Computed values

We ran PET-OMAD-S (machine-learned potential) on Sn2Cd2SeTe3 (I4/mmm) and found that its energy of formation is -0.3 eV per atom. We ran r2SCAN meta-GGA on MnCo2Ga3 (P4/mmm) and found that its energy of formation is -0.2 eV per atom. When dichromium carbide (#58) is calculated with revTPSS (remark: doubtful: it includes the strain energy of another functional's geometry), the energy of formation is -0.1 eV per atom. When ZrPt2Se4Te2 (#8) is calculated with rev-vdW-DF2, the energy of formation is -0.6 eV per atom. We ran RPA@r²SCAN on intermetallic Ta3Mn2Ag (#123) (remark: doubtful: it includes the strain energy of another functional's geometry) and found that its energy of formation is 0.0 eV per atom. We ran HSE06 hybrid DFT on intermetallic NiCuAl4 (#12) (remark: doubtful: it includes the strain energy of another functional's geometry) and found that its energy of formation is -0.2 eV per atom. When RbNa3Ga4H4 (rubidium sodium gallium hydride) (#6) is calculated with r2SCAN meta-GGA, the energy of formation is -0.2 eV per atom. We ran r2SCAN meta-GGA on intermetallic W6PtCu (#123) and found that its energy of formation is 0.2 eV per atom. We ran vdW-DF on Cu6In2BiSb (copper indium bismuth antimonide) (#187) (remark: doubtful: it includes the strain energy of another functional's geometry) and found that its energy of formation is 0.3 eV per atom. When MgCd6Se5Te2 (#160) is calculated with PET-OMat-S (machine-learned potential), the energy of formation is -0.6 eV per atom. When Zr6SnBi2 (P-62m) is calculated with r2SCAN meta-GGA, the energy of formation is -0.5 eV per atom. We ran AM05 on Mn4NiAl5 (P4/mmm) (remark: doubtful: it includes the strain energy of another functional's geometry) and found that its energy of formation is -0.3 eV per atom. When MgCdS2 (magnesium cadmium sulfide) (#156) is calculated with DFT-LDA, the energy of formation is -1.1 eV per atom. We ran DFT (PBEsol) on V4FeTe4 (vanadium iron telluride) (#87) and found that its energy of formation is -0.3 eV per atom. We ran SCAN on Zr2Ru3NiSi2Ge (#38) (remark: doubtful: it includes the strain energy of another functional's geometry) and found that its energy of formation is -0.7 eV per atom. We ran DFT (PBEsol) on intermetallic Ni2Co2PtAl5 (#12) and found that its energy of formation is -0.7 eV per atom. When Sr2Rh2GeSi (#99) is calculated with DFT-LDA (remark: doubtful: it includes the strain energy of another functional's geometry), the energy of formation is -0.7 eV per atom. When Sn3Pb3S2Te4 (#6) is calculated with DFT-LDA (remark: doubtful: it includes the strain energy of another functional's geometry), the energy of formation is -0.4 eV per atom. When MgSn2CdTe4 (magnesium tin cadmium telluride) (#10) is calculated with DFT (PBEsol), the energy of formation is -0.4 eV per atom. We ran BEEF-vdW on Fe4InGaN2 (iron indium gallium nitride) (#187) and found that its energy of formation is 0.1 eV per atom. When Sc3InGa2Al4As10 (C2) is calculated with DFT (PBEsol), the energy of formation is -0.5 eV per atom. We ran DFT (PBEsol) on SnZn4Se2Te3 (R3m) and found that its energy of formation is -0.3 eV per atom. When Ta3SnSi (tantalum tin silicide) (#65) is calculated with r2SCAN meta-GGA, the energy of formation is -0.2 eV per atom. When MgAl2ZrO6 (magnesium aluminum zirconium oxide) (#164) is calculated with SevenNet-0 (machine-learned potential), the energy of formation is -2.9 eV per atom.